{"formula": "Sc_i in amorphous Si3N4", "case": "charge +1, mean over cells", "xc": "DFT-r2SCAN", "remark": "not checked against measurements; a learned potential made the glass; the guest binds to a flaw of the glass in some cells; a lower path may be missing", "barrier to diffuse 10 Å from its lowest-energy site [eV]": 4.71}
{"formula": "copper dialuminide", "sg": "I4/mcm", "case": "Ar at a vacancy trap on the Cu sublattice, Ar next to 11 Al and 3 Cu, one Al atom moved from its own site to a site of Cu, including the vacancy's formation, Ar taken from Ar gas, removed Cu referred to the pure element", "xc": "PBEsol on rescaled r²SCAN geometries", "remark": "not checked against measurements", "solution energy without ZPE correction [eV]": 5.30, "solution energy including r2SCAN zero-point energy [eV]": 5.34}
{"formula": "surface step MoCl4* + Zn* → MoCl3* + ZnCl* on an Mo(110) slab carrying 14.3 preadsorbed Zn atoms per nm²", "case": "1.12 nm² cell", "xc": "harmonic transition-state theory on rev-vdW-DF2", "remark": "this method missed its lab check on clean surfaces' barriers; may be too fast, as any rise to the separated fragments isn't counted", "log10 of the site-normalized forward rate constant in s⁻¹ at unit coverages, 200 °C": 7.9, "log10 of the site-normalized forward rate constant in s⁻¹ at unit coverages, 300 °C": 8.8, "log10 of the site-normalized forward rate constant in s⁻¹ at unit coverages, 400 °C": 9.5}
{"formula": "amorphous InGaZnO4", "case": "H atom (neighbours Zn at 1.65 Å (which has 4 O), Zn at 2.11 Å (3 O), In at 2.25 Å (3 O); nearest O at 2.65 and 2.71 Å) at an O vacancy holding one H (charge 0; as H on metal; the missing O was bonded to 1 In and 3 Zn; nearest metals In at 1.6 Å, Zn at 2.2 Å, Zn at 2.3 Å, Zn at 3.0 Å and In at 3.2 Å)", "xc": "DFT-r2SCAN", "remark": "not checked against measurements; a learned potential made the glass; it may ionize in a larger cell; this form is never the stable one in HSE06", "¹H isotropic hyperfine coupling constant [MHz]": 165, "¹H hyperfine interaction along the principal axis of weakest coupling [MHz]": 157, "intermediate-magnitude principal value of the ¹H hyperfine tensor [MHz]": 158, "strongest principal hyperfine coupling to the hydrogen-1 nucleus [MHz]": 179}
{"formula": "fcc Rh(111) with a thin SiOCH capping layer generated by melt-quench", "case": "layer of 55 atoms per nm², mean of 2 samples, 100 Å² surface cell", "xc": "DFT-r2SCAN", "remark": "not checked against measurements; a learned potential made the layer", "fraction of reflected electrons with conserved in-plane wavevector": 0.36, "interband reflection fraction for electrons": 0.47}
{"formula": "single Mn atom on suspended single-layer 1H-MoTe2 with one V_Te in the top face", "xc": "RPBE on r²SCAN+rVV10 geometries", "remark": "the same calculation in r2SCAN+rVV10 missed its lab check", "depth of the deepest binding site below the free-atom energy (positive if bound) [eV]": 3.06, "lowest-energy-site energy with respect to an adatom on the pristine monolayer [eV]": -2.89}
{"formula": "titanium disilicide", "sg": "Fddd", "case": "La(Si)", "xc": "PBEsol on r²SCAN geometries", "remark": "not checked against measurements; may not be converged with the cell's size", "E_sol(La), μ_La = E_bulk(La), μ_Si = E_bulk(Si) [eV]": 3.22}
{"formula": "a-InGaZnO (In:Ga:Zn = 4:2:3)", "case": "O atom (bonded to 1 In, 1 Ga and 2 Zn; 2.90 Å from the defect) at an O vacancy holding two H (charge 0; as two H on metals; the missing O was bonded to 4 In; nearest metals In at 2.1 Å, In at 2.2 Å, In at 2.6 Å, In at 2.6 Å and In at 3.3 Å)", "xc": "DFT-r2SCAN", "remark": "such values missed their lab check; a learned potential made the glass", "nuclear quadrupole coupling constant C_Q of ¹⁷O [MHz]": -1.94, "electric-field-gradient (EFG) asymmetry η": 0.47}
{"formula": "MeCHO adsorbed on dried amorphous SiO2, with strained, exposed Si and 1.4 free OH per nm²", "case": "coverage 0.69 per nm², reacted: its O on 1 Si, 1 of its C on 1 O, inserted into a surface bond, and in the surface 1 Si-O bond opened", "xc": "HSE06-D3//r²SCAN+rVV10", "remark": "the same calculation in r2SCAN+rVV10 missed its lab check; one small patch, and a learned potential made the glass; the surface is metastable, as it has a lower form; other products may be lower", "reactive adsorption energy E_ads vs. gas-phase adsorbate (more negative = stronger binding) [eV]": -2.45}
{"formula": "C on Se's site in free-standing monolayer 2H-WSe2", "xc": "r²SCAN+rVV10", "stable defect charge q (E_F = midgap) [e]": 0.00}
{"formula": "a-Si3N4 with 4.3 NH2 sites and 4.3 NH sites per nm² of surface", "case": "C atom (in C2H4O; bonded to H, O and C, and to N of the surface) of reacted MeCHO (inserted into a surface Si-N bond), coverage 0.86 per nm²", "xc": "r²SCAN on r²SCAN+rVV10 geometries", "remark": "one small patch, and a learned potential made the glass; the surface is metastable, as it has a lower form; other products may be lower", "ground-state Bader charge of C [e]": 0.92, "net Bader charge of the core-ionized carbon atom, core-hole charge included [e]": -0.26, "change in adsorbate Bader electron population from the ground state to the core-hole state (overestimates electron transfer)": 0.74}
{"formula": "a-InGaZnO (In:Ga:Zn = 4:1:1)", "case": "O atom (neighbours Ga at 1.95 Å (which has 5 O), In at 2.15 Å (6 O), In at 2.19 Å (5 O), In at 2.31 Å (6 O)), defect-free, quenched sample 2, 1 eV broadening, energy scale calibrated to ZnO's measured peak", "xc": "r²SCAN with a full core hole", "remark": "not checked against measurements; a learned potential made the glass", "X-ray absorption cross-section σ at O K-edge peak 1 of 2 [Mb]": 1.00, "X-ray absorption cross-section σ at the 2nd of 2 O K-edge peaks [Mb]": 1.01}
{"formula": "BN", "sg": "F-43m", "case": "Cu on B's site, in its lowest form at each charge", "xc": "DD-r²SCAN", "remark": "not checked against measurements", "algebraically smallest eigenvalue of P_ij, the elastic dipole tensor, in the -1 charge state with E_F at the valence-band edge (positive if the crystal expands) [eV]": 19.3, "intermediate principal value of the elastic dipole tensor (positive = expansive) for charge state -1, Fermi level at the VBM [eV]": 26.7, "largest principal value of the elastic dipole tensor in charge state -1 with the Fermi level at the VBM (positive for lattice expansion) [eV]": 26.7}
{"formula": "gas-phase reaction YCl2(NiPr2) → YCl2 + NiPr2", "xc": "a collision-limit estimate on r²SCAN-D4//PBE0-D3(BJ)", "remark": "not checked against measurements", "upper-limit estimate of log10(k_∞ / s⁻¹) at T = 200 °C": -20.3, "upper-limit estimate of log10(k_∞ / s⁻¹) at T = 300 °C": -13.3, "upper-limit estimate of log10(k_∞ / s⁻¹) at T = 400 °C": -8.4}
{"formula": "amorphous WO3, OH coverage 4.1 nm⁻² (native WOx model)", "case": "reaction O-H* + Ru(EtCp)2 → O-Ru(EtCp)* + EtCpH (Ru(EtCp)2 = bis(ethylcyclopentadienyl)ruthenium) at a full inhibitor layer of butylphosphonic acid (bound by BuPO3H2 + OH* → PC4H10O3* + H2O; 1.4 per nm²), 1.46 nm² cell, gas at 10 Pa", "xc": "transition-state theory on r²SCAN+rVV10", "remark": "not checked against measurements; an upper limit; assumes that the by-product leaves freely; from a constrained structure, not a true saddle; its electronic state is in doubt; one patch of a glass that a learned potential made; the final products' energy is unknown; with estimated vibrations", "log10 of the net rate per site in s⁻¹ at 150 °C, ignoring competing reactions": -5.7, "log10 of the net rate per site in s⁻¹ at 250 °C, ignoring competing reactions": -4.9, "log10 of the net rate per site in s⁻¹ at 350 °C, ignoring competing reactions": -4.3}
{"formula": "anatase TiO2 with 4 F for O and 1 Ti vacancy in 8 formula units", "case": "lowest arrangement found, stress-free", "xc": "HSE06 on r²SCAN+rVV10 geometries", "remark": "the same calculation in r2SCAN+rVV10 missed its lab check; these methods wrongly put other TiO2 phases below rutile", "total energy with respect to the rutile phase [meV per formula unit]": -21.6}
{"formula": "zincblende aluminum antimonide", "case": "H(i), charge -1", "xc": "DFT-HSE06", "remark": "rough, as an atom is too loosely held to be harmonic", "on-site force constant of H along the softest direction [eV/Å²]": 1.9, "H self-force constant in the principal direction of intermediate stiffness [eV/Å²]": 3.6, "on-site force constant of H along the stiffest direction [eV/Å²]": 4.3}
{"formula": "hydrolytic Si–N scission by the acid H3O⁺(aq) in a Si(NH2)F2-NHSiH3 cluster representing silicon nitride", "case": "3 further explicit waters, etchant at 1 mol/L, an alternative to the lowest path found, associative path", "xc": "r²SCAN-D4/SMD//B3LYP-D4", "remark": "this method missed its lab check; ωB97M-V's Si-N barriers are far below those from measured etch rates", "activation free energy at 25 °C (largest rise from the reactants or any earlier minimum) [kJ/mol]": 39.4}
{"formula": "gaseous HfCl2(NMe2)", "case": "name: dichloro(dimethylamido)hafnium", "xc": "ωB97M-V without VV10//ωB97X-D3(BJ)", "remark": "not checked against measurements", "static electronic polarizability (α_xx + α_yy + α_zz)/3 [Å3]": 16.3}
{"formula": "In-Ga-O in the amorphous phase (In:Ga at. ratio 3:1)", "case": "In atom (with a share of the trapped electrons; neighbours O at 2.11, 2.15, 2.16, 2.25 and 2.35 Å; nearest metal In at 2.72 Å; 3.14 Å from the defect) at interstitial H (charge -1; as a hydroxyl; nearest metals In at 2.6 Å, In at 2.6 Å, In at 2.6 Å, In at 2.8 Å and In at 3.1 Å)", "xc": "DFT-r2SCAN", "remark": "such values missed their lab check, which had only other elements; a learned potential made the glass; it may ionize in a larger cell; metals trap two of the electrons, and in HSE06 such forms are almost never as stable as charge +1; includes a lasting rearrangement of the glass", "¹¹⁵In NMR quadrupolar coupling parameter C_Q [MHz]": -175, "electric-field-gradient (EFG) asymmetry η": 0.30}
{"formula": "CoSi", "sg": "P213", "case": "C trapped at a vacancy of Si, C next to 7 Co, including the vacancy's formation, C taken from CH4 with release of H2, removed Si referred to the pure element", "xc": "RPBE on rescaled r²SCAN geometries", "remark": "not checked against measurements", "solution energy without ZPE correction [eV]": 5.24, "solution energy including r2SCAN zero-point energy [eV]": 4.66}
{"formula": "clean (111) facet of Cu", "case": "tricarbonyl(2,3-dimethylbutadiene)ruthenium adsorbed on a full inhibitor layer of pyridine (bound by pyridine → C5H4N* + ½ H2; 4.7 per nm²), less one molecule per cell,, 1.48 nm² cell", "xc": "transition-state theory on optB88-vdW//r²SCAN+rVV10", "remark": "not checked against measurements; with estimated vibrations", "activation energy of non-dissociative desorption at 250 °C (Arrhenius) [eV]": 0.97, "common logarithm of k_des in s⁻¹ for the molecularly adsorbed species leaving intact at 150 °C": 6.8, "common logarithm of k_des in s⁻¹ for the molecularly adsorbed species leaving intact at 250 °C": 9.1, "common logarithm of k_des in s⁻¹ for the molecularly adsorbed species leaving intact at 350 °C": 10.6}
{"formula": "In-Ga-O in the amorphous phase (In:Ga at. ratio 2:1)", "case": "O atom (bonded to 1 In and 2 Ga; 3.30 Å from the defect) at an O vacancy holding one H (charge -1; as H on metal; the missing O was bonded to 2 In and 1 Ga; nearest metals In at 1.4 Å, In at 1.9 Å, Ga at 2.2 Å, In at 3.4 Å and In at 3.4 Å)", "xc": "HSE06 on r²SCAN geometries", "remark": "such values missed their lab check; a learned potential made the glass; metals trap two of the electrons, and in HSE06 such forms are almost never as stable as charge +1", "nuclear quadrupole coupling constant C_Q of ¹⁷O [MHz]": 5.28}
{"formula": "P substituting for Si at the (112)[1-10] symmetric tilt grain boundary in C11b MoSi2", "case": "1.22 solute atoms per nm²", "xc": "DFT-r2SCAN", "minimum P–Si separation [angstrom]": 2.27, "minimum P–Mo separation [angstrom]": 2.39, "Bader charge q_B of the P impurity [e]": -1.02, "expansion normal to the boundary relative to the clean boundary [angstrom]": -0.05}